Calculated properties

crystal	system	method	remark	result
breaking of the Ge-O bond in a cluster model of GeO2, Ge(OH)F2-OGe(OH)3, on reaction with OH⁻ in the aqueous phase	1 M etchant, 3 more waters treated explicitly, associative channel	ωB97M-V/C-PCM//B3LYP-D4	this method missed its lab check; in ωB97M-V/SMD it lies below a neighboring minimum, so is no barrier from that side	G(TS1) − G(separated reactants) for Ge–O formation at 25 °C -38.3 kJ/mol; TS2 free energy referenced to the free reactants (H-transfer step, T = 25 °C) -29.2 kJ/mol; G_rel of the 3rd TS (2 H transfers, T = 25 °C, separated reactants as reference) -43.3 kJ/mol
the aqueous cleavage of the Si-O bond of SiF3-OSO2OH (a cluster model of SiO2 in sulfuric acid) by HF2⁻	3 further explicit waters, etchant at 1 mol/L, associative path	LC-ωPBE-D3(BJ)/SMD//B3LYP-D4	this method missed its lab check; no saddle was found, so a constrained structure stands in for it	G(TS1) − G(separated reactants) for Si–F formation at 25 °C -56.0 kJ/mol
aqueous cleavage of the Si-O bond of Si(OH)2-O in the ring Si(OH)2O(Si(OH)2O)3 (a cluster model of SiO2) by acid hydrolysis with H3O⁺	1 M etchant, 3 more waters treated explicitly, associative channel	ωB97M-V/SMD//B3LYP-D4	this method missed its lab check; in ωB97M-V/SMD it lies below a neighboring minimum, so is no barrier from that side; probably too high, as the hydronium must stay beside the bond	G(TS1) − G(separated reactants) for Si–O formation at 25 °C 65.8 kJ/mol; TS2 free energy referenced to the free reactants (H-transfer step, T = 25 °C) 77.9 kJ/mol
aqueous reaction SiF3-OH + H3PO4 (Si-O bond cleavage)	1 M etchant, 3 more waters treated explicitly, associative channel	ωB97M-V/SMD//B3LYP-D4	this method missed its lab check; the vibrations don't confirm a saddle	G(TS1) − G(separated reactants) for Si–O formation at 25 °C 26.3 kJ/mol
aqueous cleavage of the Si-O bond of Si(OSi(OH)3)2F-OSi(OH)3 (a cluster model of SiO2) by water	microsolvated by 3 additional waters, in pure water, associative channel	r2SCAN-D4/SMD//B3LYP-D4	this method missed its lab check; in ωB97M-V/SMD it lies below a neighboring minimum, so is no barrier from that side	G(TS1) − G(separated reactants) for Si–O formation at 25 °C 38.2 kJ/mol
aqueous cleavage of the Sn-O bond of Sn(CH3)(OH)2-OSn(OH)2CH3 (a cluster model of a tin-oxo resist) by F⁻	explicit solvation by 3 further H2O, 1 mol dm⁻³ etchant, mechanism in which the metal first coordinates the new ligand	PBE0-D3(BJ)/SMD//B3LYP-D4	this method missed its lab check; in ωB97M-V/SMD it lies below a neighboring minimum, so is no barrier from that side; includes the metal's uptake of water; the metal may hold too few waters; forms with a further bridge, which can be much lower, were left out	G(TS1) − G(separated reactants) for Sn–F formation at 25 °C 25.5 kJ/mol
Si(SiH3)F2-SiH3 + HO2⁻ reaction in water (Si–Si bond oxidation, silicon cluster model)	3 additional explicit water molecules, 1 M etchant, stepwise oxidation	r2SCAN-D4/SMD//B3LYP-D4	this method missed its lab check; no saddle was found, so a constrained structure stands in for it	G(TS1) − G(separated reactants) for Si–O formation at 25 °C 18.0 kJ/mol
aqueous Si–N hydrolysis (cluster: Si(NH2)3-N(CH3)SiH3, model for: SiCN, reagent: H2O, assisting species: H3PO4)	1 M etchant, 3 more waters treated explicitly, associative channel	PBE0-D3(BJ)/SMD//B3LYP-D4	this method missed its lab check; no saddle was found, so a constrained structure stands in for it	G(TS1) − G(separated reactants) for Si–O formation at 25 °C -3.7 kJ/mol; Gibbs energy of the ninth transition state relative to the separated reactants (Si-N breaks, 25 °C) -31.4 kJ/mol
the aqueous cleavage of the Si-H bond of Si(SiH3)(CH3)(OH)-H (a cluster model of silicon with carbon) by F⁻	3 further explicit waters, etchant at 1 mol/L, associative path	ωB97M-V/C-PCM//B3LYP-D4	this method missed its lab check; in ωB97M-V/SMD it lies below a neighboring minimum, so is no barrier from that side	G(TS1) − G(separated reactants) for Si–F formation at 25 °C 45.3 kJ/mol; Gibbs free energy change at 25 °C from the isolated reactants to the third transition state (transfer of hydrogen) 62.1 kJ/mol
reaction Si(OH)3-OHf(OH)3 + HF + H3O⁺ (aqueous Si–O cleavage, Hf silicate cluster model)	explicit solvation by 3 extra waters, 1 molar etchant in preassociated form, associative channel	LC-ωPBE-D3(BJ)/SMD//B3LYP-D4	this method missed its lab check; a structure keeps a stray imaginary mode; includes the metal's uptake of water; the metal may hold too few waters; forms with a further bridge, which can be much lower, were left out	ΔG_TS1 referenced to the separate reactants (Si–F bond making and H transfer, T = 25 °C) -45.3 kJ/mol
Si–H oxidation in SiH(GeH3)F–H (SiGe model cluster) by HO2⁻(aq)	3 additional explicit water molecules, 1 M etchant, stepwise oxidation	r2SCAN-D4/SMD//B3LYP-D4	this method missed its lab check; no saddle was found, so a constrained structure stands in for it; in ωB97M-V/SMD it lies below a neighboring minimum, so is no barrier from that side	G(TS1) − G(separated reactants) for Si–O formation at 25 °C 21.7 kJ/mol
Si–C bond cleavage by aqueous HF2⁻ in the low-k organosilicate cluster model SiF3-CH3	no further explicit waters, etchant at 1 mol/L, associative path	r2SCAN-D4/SMD//B3LYP-D4	this method missed its lab check; no saddle was found, so a constrained structure stands in for it; in ωB97M-V/SMD it lies below a neighboring minimum, so is no barrier from that side; with so few waters the separated reactants lie too high, so the etchant seems too reactive	G(TS1) − G(separated reactants) for Si–F formation at 25 °C 21.7 kJ/mol
the aqueous cleavage of the Si-O bond of Si(OH)3-OH by H2O2 (keeping its O-O bond)	3 further explicit waters, etchant at 1 mol/L, associative path	LC-ωPBE-D3(BJ)/SMD//B3LYP-D4	this method missed its lab check; in ωB97M-V/SMD it lies below a neighboring minimum, so is no barrier from that side	ΔG_TS1 referenced to the separate reactants (Si–O bond making and H transfer, T = 25 °C) 73.9 kJ/mol; TS2 free energy referenced to the free reactants (H-transfer step, T = 25 °C) 73.0 kJ/mol
aqueous cleavage of the Si-O bond of Si(CH3)2(OSi(CH3)3)-OSi(CH3)3 by OH⁻	1 M etchant, 3 more waters treated explicitly, associative channel	PBE0-D3(BJ)/SMD//B3LYP-D4	this method missed its lab check; in ωB97M-V/SMD it lies below a neighboring minimum, so is no barrier from that side	G(TS1) − G(separated reactants) for Si–O formation at 25 °C 88.6 kJ/mol
the aqueous cleavage of the Ge-Ge bond of GeH2(GeH3)-GeH3 (a cluster model of germanium) by water (helped by F⁻)	3 further explicit waters, etchant at 1 mol/L, direct path with no adduct	LC-ωPBE-D3(BJ)/SMD//B3LYP-D4	this method missed its lab check; no saddle was found, so a constrained structure stands in for it	G_rel of TS1 (Ge-O formation, Ge-Ge scission, H transfer, T = 25 °C, isolated reactants as zero) 161.3 kJ/mol
solution-phase oxidation by HO2⁻ of the Si–Ge linkage in Si(SiH3)2(OH)–GeH3 (a cluster mimicking SiGe, with water as solvent)	3 additional explicit water molecules, 1 M etchant, stepwise oxidation	PBE0-D3(BJ)/SMD//B3LYP-D4	this method missed its lab check; in ωB97M-V/SMD it lies below a neighboring minimum, so is no barrier from that side	G(TS1) − G(separated reactants) for Si–O formation at 25 °C 25.3 kJ/mol
the aqueous cleavage of the Si-Cl bond of SiH3-Cl by water	3 further explicit waters, in pure water, associative path	r2SCAN-D4/SMD//B3LYP-D4	this method missed its lab check; no saddle was found, so a constrained structure stands in for it	G(TS1) − G(separated reactants) for Si–O formation at 25 °C 20.2 kJ/mol
aqueous cleavage of the B-O bond of [B(OH)F2-OSiH3]⁻ (a cluster model of borosilicate glass) by F⁻	1 M etchant, +3 explicit H2O, dissociative route	PBE0-D3(BJ)/SMD//B3LYP-D4	this method missed its lab check; no saddle was found, so a constrained structure stands in for it; in ωB97M-V/SMD it lies below a neighboring minimum, so is no barrier from that side; continuum solvation is poor at so high a charge	Gibbs energy of the first transition state relative to the separated reactants (B-O breaks, 25 °C) 117.7 kJ/mol; Gibbs free energy of TS2 (B–F bond formation) relative to the separated reactants at 25 °C 116.0 kJ/mol
H2SO4-assisted hydrolysis of the Si–N bond in the silicon nitride cluster model Si(NH2)2F-NHSiH3 in aqueous solution	explicit solvation by 3 extra waters, 1 molar etchant in preassociated form, associative channel	r2SCAN-D4/SMD//B3LYP-D4	this method missed its lab check; in ωB97M-V/SMD it lies below a neighboring minimum, so is no barrier from that side	G(TS1) − G(separated reactants) for Si–O formation at 25 °C -3.0 kJ/mol; ΔG‡ of TS4 (H transfer) measured from the separated reactants at 25 °C -75.5 kJ/mol; Gibbs energy of the eighth transition state relative to the separated reactants (H transfer, 25 °C) -107.6 kJ/mol
Si-H bond cleavage in SiH(GeH3)F-H (SiGe cluster model) by aqueous OH⁻	1 M etchant, 3 more waters treated explicitly, associative channel	r2SCAN-D4/SMD//B3LYP-D4	this method missed its lab check; no saddle was found, so a constrained structure stands in for it; in ωB97M-V/SMD it lies below a neighboring minimum, so is no barrier from that side	ΔG_TS1 referenced to the separate reactants (Si–O bond making and H transfer, T = 25 °C) 30.0 kJ/mol
Si-Si cleavage reaction between F⁻(aq) and the SiH2F-SiH3 cluster model of silicon	1 M etchant, 3 more waters treated explicitly, associative channel	r2SCAN-D4/SMD//B3LYP-D4	this method missed its lab check; no saddle was found, so a constrained structure stands in for it	G(TS1) − G(separated reactants) for Si–F formation at 25 °C 29.1 kJ/mol; G(TS3, Si-O forming) − G(separated reactants) at 25 °C 69.2 kJ/mol
reaction of HF with Ge(SiH3)2F–SiH3 (model compound for SiGe) that cleaves the Ge–Si linkage in aqueous solution	1 M etchant, 3 more waters treated explicitly, associative channel	ωB97M-V/C-PCM//B3LYP-D4	this method missed its lab check; in ωB97M-V/SMD it lies below a neighboring minimum, so is no barrier from that side	ΔG_TS1 referenced to the separate reactants (Ge–F bond making and H transfer, T = 25 °C) 47.5 kJ/mol
aqueous-phase HF2⁻ attack cleaving the B–O linkage of a BF2-OSi(OH)3 cluster representing borosilicate glass	1 M etchant, 3 more waters treated explicitly, associative channel	PBE0-D3(BJ)/SMD//B3LYP-D4	this method missed its lab check; no saddle was found, so a constrained structure stands in for it	ΔG_TS1 referenced to the separate reactants (B–F bond making and H transfer, T = 25 °C) 5.6 kJ/mol; ΔG(TS2, B–O cleavage + 2 H transfers) vs. separated reactants at 25 °C 43.2 kJ/mol
the aqueous cleavage of the Si-C bond of Si(CH2SiH3)2(OH)-CH2SiH3 (a cluster model of SiC or SiCO) by F⁻	3 further explicit waters, etchant at 1 mol/L, associative path	LC-ωPBE-D3(BJ)/SMD//B3LYP-D4	this method missed its lab check; in ωB97M-V/SMD it lies below a neighboring minimum, so is no barrier from that side	G(TS1) − G(separated reactants) for Si–F formation at 25 °C 69.6 kJ/mol
aqueous-phase H2O2 oxidation of the Si-Si bond in a SiH2(OH)-Si(SiH3)2GeH3 cluster representing SiGe	3 additional explicit water molecules, 1 M etchant, stepwise oxidation	ωB97M-V/C-PCM//B3LYP-D4	this method missed its lab check; in ωB97M-V/SMD it lies below a neighboring minimum, so is no barrier from that side	ΔG_TS1 referenced to the separate reactants (Si–O bond making and H transfer, T = 25 °C) 73.4 kJ/mol; TS2 free energy referenced to the free reactants (H-transfer step, T = 25 °C) 80.2 kJ/mol
H3PO4 attack on a SiF3-OGe(OH)3 cluster representing oxidized SiGe with Si–O bond rupture in aqueous medium	1 M etchant, 3 more waters treated explicitly, associative channel	LC-ωPBE-D3(BJ)/SMD//B3LYP-D4	this method missed its lab check; in ωB97M-V/SMD it lies below a neighboring minimum, so is no barrier from that side	G(TS1) − G(separated reactants) for Si–O formation at 25 °C 15.7 kJ/mol; ΔG‡ of TS4 (H transfer) measured from the separated reactants at 25 °C 22.2 kJ/mol
aqueous cleavage of the Si-Si bond of Si(OH)-Si under the dimer of a nine-atom cage cut from Si(100) and capped with H (a cluster model of silicon) by HF	1 M etchant, 3 more waters treated explicitly, associative channel	ωB97M-V/C-PCM//B3LYP-D4	this method missed its lab check; in ωB97M-V/SMD it lies below a neighboring minimum, so is no barrier from that side	Gibbs energy change at 25 °C on going from the separated reactants to transition state 1 (Si-F formation accompanied by 2 H transfers) 64.4 kJ/mol
aqueous cleavage of the Si-H bond of Si(OH)-H on an edge of a ten-atom cage cut from silicon and capped with H, as on a (100) face (a cluster model of silicon) by water	microsolvated by 3 additional waters, in pure water, associative channel	r2SCAN-D4/SMD//B3LYP-D4	this method missed its lab check; in ωB97M-V/SMD it lies below a neighboring minimum, so is no barrier from that side	Gibbs energy change at 25 °C on going from the separated reactants to transition state 1 (Si-O formation accompanied by 2 H transfers) 69.0 kJ/mol
aqueous cleavage of the Si-Si bond of SiH(NH2)2-SiH3 (a cluster model of silicon-rich nitride) by HF2⁻	1 M etchant, 3 more waters treated explicitly, associative channel	r2SCAN-D4/SMD//B3LYP-D4	this method missed its lab check; in ωB97M-V/SMD it lies below a neighboring minimum, so is no barrier from that side	G(TS1) − G(separated reactants) for Si–F formation at 25 °C 25.5 kJ/mol
the aqueous cleavage of the Si-O bond of SiF3-OSiH3 (a cluster model of SiO2) by water (helped by NH3)	3 further explicit waters, etchant at 1 mol/L, associative path	DLPNO-CCSD(T)/CBS//B3LYP-D4 plus ωB97M-V/SMD solvation	this method missed its lab check; no saddle was found, so a constrained structure stands in for it; in ωB97M-V/SMD it lies below a neighboring minimum, so is no barrier from that side	G(TS1) − G(separated reactants) for Si–O formation at 25 °C 33.5 kJ/mol
Si-C bond oxidation by H2O2(aq) (low-k organosilicate, cluster model Si(OSiH3)3-CH3)	3 additional explicit water molecules, 1 M etchant, stepwise oxidation	r2SCAN-D4/SMD//B3LYP-D4	this method missed its lab check; in ωB97M-V/SMD it lies below a neighboring minimum, so is no barrier from that side	Gibbs energy change at 25 °C on going from the separated reactants to transition state 1 (Si-O formation accompanied by 2 H transfers) 85.8 kJ/mol
H3PO4-mediated hydrolytic cleavage of the Si–Si bond of the silicon model cluster Si(OH)3-SiH3 in water	1 M etchant, 3 more waters treated explicitly, associative channel	r2SCAN-D4/SMD//B3LYP-D4	this method missed its lab check; in ωB97M-V/SMD it lies below a neighboring minimum, so is no barrier from that side	G(TS1) − G(separated reactants) for Si–O formation at 25 °C 64.8 kJ/mol